Calculated properties

Compound; Symmetry; Method; Calculated Eg [eV]
Ba3PtO; Pm-3m; r2SCAN+rVV10; 0.00
Ba5O4F2; P-3m1; HSE06; 3.75
ScGaS3; Cmc2_1; HSE06; 2.79
MgAlGeN3; P2_1; HSEsol; 4.62